Computed values

bare C54-TiSi2(001) versus amorphous HfO2 with 6.7 OH per nm², initial uptake of tetrakis(dimethylamido)hafnium after the inhibitor acetylacetone (enol) (100 Pa; a full layer wherever it stays), precursor at 10 Pa by transition-state theory on rev-vdW-DF2//r²SCAN+rVV10 (no better than guessing on published processes) (remark: this method missed its lab check on sticking probabilities; first steps on ideal surfaces, not a film's selectivity; one patch of a glass that a learned potential made; the limits are for a further step that takes 1 s or no time; the slab has a lower form; this approach missed its lab check on selectivity; uptake on HfO2 may be too low) => lower bound on log10 of the TiSi2(001):HfO2 uptake-rate ratio at 150 °C -8.4, lower bound on log10 of the TiSi2(001):HfO2 uptake-rate ratio at 250 °C -6.9, upper limit of log10 of the uptake rate on TiSi2(001) over that on HfO2 at 150 °C -2.2, upper limit of log10 of the uptake rate on TiSi2(001) over that on HfO2 at 250 °C 0.8